| compound | symmetry | system | theory | result |
|---|---|---|---|---|
| Ni3CoSi8 | C2/m, no. 12 | uniaxial strain ε = +0.5% along [010] | GFN1-xTB (tight binding) | atomic volume 14.6 Å³ per atom |
| ordered In0.5Al0.5Te | R-3m, no. 166 | - | DFT (PBE) | crystal density 5.646 g cm⁻³; mean NN distance 2.982 Å; a-axis length 4.162 Å; cell parameter along the c axis 23.35 Å; average of the 6 shortest interatomic distances from the In site 3.358 Å |
| In2NP | P3m1, no. 156 | - | PET-MAD-S 1.6 (machine-learned potential) | compression modulus 90 GPa |
| YCaPS | P4/mmm, no. 123 | at the lattice parameters of CaYAsS | DFT (PBEsol) | arithmetic mean of the Voigt and Reuss shear moduli 48.42 GPa; polycrystalline Young's modulus (Hill) 115.9 GPa; stiffness matrix element C11 124.0 GPa; stiffness matrix element C12 46.13 GPa; stiffness matrix element C13 22.23 GPa; stiffness matrix element C33 144.0 GPa |